At the r2SCAN + spin-orbit coupling level, AgIn3P2Te2 [P-4m2] shows a magnitude of the valence-band spin splitting of 4 meV, a spin-splitting parameter α of the valence band of 0.48 eV Å, a conduction-electron spin splitting of 1 meV and a coefficient α of the linear-in-k spin splitting in the conduction band of 0.27 eV Å.
At the DFT (r2SCAN) level, tetragonal Rh2TiGa [I4/mmm] shows a shear modulus μ of 98.0 GPa, an E of 256 GPa, a Poisson's ratio of 0.30, a density ρ of 9.57 g/cm^3, a B of 218 GPa and a universal anisotropy index A^U of 0.42.